Calculated properties

With SG4, we obtain for ordered Hf₀.₅Ti₀.₅Te₃ [P1] a near-Fermi-level density of states (DOS, window half-width ≈ 0.4 eV) of 0.392 states/eV per atom.

With r2SCAN, we obtain for the NbWPd₂Si₂(010) surface [P2₁/m] (3.7 Å film) an average nearest-neighbor distance of 2.484 Å, a z_max − z_min of the slab's atomic positions of 2.570 Å and a minimum interatomic distance of 2.424 Å.

Calculations on the (010) face of zinc tungsten oxide (ZnWO₄) [P2₁/c] (9.3 Å film) with HISS yield a VBM depth below vacuum of 9.37 eV.

Calculations on substitutional sulfur on the bromine site (4-fold site) in ordered Cs₀.₄Li₀.₆Br [C2/m] (1 in 15) with CAM-B3LYP yield a calculated gap between the highest occupied and lowest unoccupied levels of 5.535 eV, a net μ_spin per cell of 1 Bohr magnetons and a maximum atom-resolved spin moment of 0.488 Bohr magnetons.

Calculations on the BeHgZnS₃(100) surface [Imm2] (7.4 Å film) with r2SCAN+SOC yield a VBM depth below vacuum of 5.69 eV.

Calculations on substitutional lanthanum on the strontium site (next to 3 Au and 4 Cu) in Sr₂AuCu [P2₁/m] (1 in 16) with r2SCAN yield an energy of substitution of 0.00 eV.

Calculations on N substituting for O (site 2 of 3) in Pd4AgO8 [C2/m] (1 in 16) with r2SCAN yield a near-Fermi-level density of states (DOS, window half-width ≈ 0.4 eV) of 0.385 states/eV per atom.

Calculations on Al substituting for Si (next to 9 Ir and 1 Ni) in Ir3NiSi2 [Pmc21] (1 in 8) with r2SCAN yield a near-Fermi-level density of states (DOS, window half-width ≈ 0.4 eV) of 0.545 states/eV per atom.

With r2SCAN, we obtain for RbC₂N₂I₃ [Pmmn] a unit-cell parameter a of 6.947 Å, a lattice parameter b of 16.17 Å and a c-axis length of 4.454 Å.

With r2SCAN, we obtain for substitutional silicon on the germanium site (next to 4 Ge and 4 Zr) in ZrAuGe₂ [P4/nmm] (1 in 16) a unit-cell parameter a of 3.902 Å, a c-axis length of 9.490 Å, a ⟨d⟩ from the doped site to its 8 NNs of 2.806 Å and a volume change per atom of -0.383 %.

With r2SCAN, we obtain for a neutral tungsten vacancy defect (site 2 of 6) in ZrTaW₁₄ [Cmmm] (32-atom cell) a near-Fermi-level density of states (DOS, window half-width ≈ 0.4 eV) of 0.502 states/eV per atom.

Calculations on substitutional manganese on the ruthenium site in Ru₂FeAl [R3̄m] (1 in 16) with PBEsol yield an energy of substitution of 0.41 eV.

With PBEsol, we obtain for La2Rh2Au [P4/mbm] a volume per atom of 21.4 Å3/atom.

With PBEsol+DMFT, we obtain for substitutional tungsten on the manganese site in L10 manganese aluminum (1 in 16) a largest paramagnetic-state d-shell local moment at long times of 2.803 Bohr magnetons and a highest instantaneous on-site magnetic moment of the d electrons of 3.121 Bohr magnetons.

Calculations on substitutional copper on the palladium site (next to 4 Mo and 8 Pd) in MgMoPd₆ [P4/mmm] (1 in 24) with r2SCAN yield a unit-cell parameter a of 3.912 Å, a c-axis length of 7.807 Å, a ⟨d⟩ from the doped site to its 12 NNs of 2.707 Å and a volume change per atom of -0.403 %.

Calculations on the RuIr₂Co₂(0001) surface [R3̄m] (10.5 Å film) with PBEsol yield a calculated energy band gap of 0.00 eV.

Calculations on a neutral nickel vacancy defect (5-fold site) in Sr₂CuNi₃Sb₄ [P4̄m2] (30-atom cell, from the pure elements) with PBEsol yield a formation energy E_f of 0.62 eV.

With HSE06+D3(BJ), we obtain for W₃VS₇Te [P1] (remark: doubtful) a near-Fermi-level density of states (DOS, window half-width ≈ 0.4 eV) of 0.223 states/eV per atom.

Calculations on neutral antisite iron on the nickel sublattice (site 3 of 3) in FeNi₇ [P4/mmm] (32-atom cell) with PBEsol yield a near-Fermi-level density of states (DOS, window half-width ≈ 0.4 eV) of 1.128 states/eV per atom, a spin polarisation in the vicinity of the Fermi level of -56.90 %, a net μ_spin per cell of 30.4 Bohr magnetons and a maximum atom-resolved spin moment of 2.821 Bohr magnetons.

With PBEsol+D3(BJ), we obtain for neutral antisite antimony on the aluminum sublattice (site 2 of 2) in ordered Ga₀.₂₅Al₀.₇₅Sb [Pmm2] (32-atom cell, from the pure elements) (remark: doubtful: it includes the strain energy of another functional's geometry) a formation energy E_f of 1.45 eV.

Calculations on the BaMg₅Pt₂(010) surface [Immm] (8.2 Å film) with vdW-DF-C09 yield a work function φ of 2.58 eV.

With PBEsol, we obtain for substitutional nitrogen on the carbon site in hafnium lead carbide MAX phase (1 in 8) an energy of substitution of -1.24 eV.

Calculations on neutral antisite gallium on the phosphorus sublattice (next to 2 Al, 1 Ga and 1 Sc) in Sc₃Ga₂Al₃P₈ [Cmm2] (32-atom cell, from the pure elements) with PBEsol yield a formation energy E_f of 2.58 eV.

With PBEsol, we obtain for the (100) surface of VPt7 [I4/mmm] (7.8 Å film) a work function φ of 5.50 eV.